Calculated properties

According to HSE06-D3(BJ)//r2SCAN+rVV10, the reaction Hf(NEtMe)4 → Hf(NEtMe)3* + NEtMe* (Hf(NEtMe)4 = tetrakis(ethylmethylamido)hafnium) on native oxide of tungsten, modeled as amorphous WO$_3$ with 4.1 OH per nm² (1.46 nm² supercell) (remark: not checked against measurements; one patch of a glass that a learned potential made) has an adsorbed-product state energy with respect to the isolated reactants (with annealing of the surface) of -2.21 eV.
At the PBE0-D3(BJ)//ωB97X-D3(BJ) level, the gas-phase ion-pair formation e⁻ + BF2(OH2) → BF(OH2)⁺ + F⁻ + e⁻ (remark: not checked against measurements) shows a 0 K thermochemical threshold energy of 9.71 eV.